Calculated properties

Task: estimate the TASK result for Sr2Nb2S7 (Cmc2_1).
Answer: electron effective mass 0.95 m_e

Task: estimate the r2SCAN+D4 result for AgZn2GaS4 (I-42m).
Answer: hole mass (harmonic mean over directions) 0.604 m_e